Simulation summary

Bi2ZrCu2 (P-3m1) / PET-OMAD-S (machine-learned potential) / bulk elastic modulus: 42 GPa
Bi3Rb3Te2SSe3 (Cm) / PET-OMat-S (machine-learned potential) / bulk elastic modulus: 27 GPa
GaZn3Hf2 (Pmm2) / GGA-PBEsol / bulk elastic modulus: 127 GPa
Ta2NbMo5 (C2/m) / HSE06 hybrid DFT / bulk elastic modulus: 254 GPa